DFT (PBEsol) predicts that ordered Cd₀.₂₅Mg₀.₅Zn₀.₂₅S₀.₇₅Se₀.₂₅ (#8) ((001) in-plane biaxial strain of +1.2%) has a calculated electronic band gap of 1.9 eV.

DFT (PBE) gives Zr4MoNi (F-43m) a calculated band gap on the k-point mesh, which may exceed the true gap (0 if below 0.1 eV) of 0.00 eV.